At the LDA on r2SCAN+rVV10 geometries level, a Pca2_1 HfO2 (111) slab in vacuum (2 cation layers) (uncapped film with its in-plane lattice relaxed, polar direction c, areas of the unrelaxed cut, sides named by that cut's polarization) (remark: not checked against measurements; the film left that phase as it relaxed, and what it became depends on the search) shows a slab energy in excess of the bulk crystal divided by the total area of both surfaces of 1.033 J m⁻², an energy with respect to the bulk monoclinic (P21/c) phase of 772.7 meV per cation and a vacuum level (VL) offset of the +P face with respect to the −P face of 0.00 eV.